First-principles data

At the rev-vdW-DF2 level, Ni(CH3C(O)CHC(CH2)O) adsorbed on Al-terminated Ni2Al3(10-11) shows a shortest adsorbate-to-substrate Ni–Al bond distance of 2.29 Å, a shortest adsorbate-to-substrate C–Al bond distance of 2.06 Å, a shortest adsorbate-to-substrate O–Al bond distance of 1.81 Å, a longest carbon-carbon bond length in the adsorbate of 1.52 Å, an adsorbate Ni–O bond length of 1.94 Å and a length of the longest C-O bond within the adsorbed species of 1.50 Å.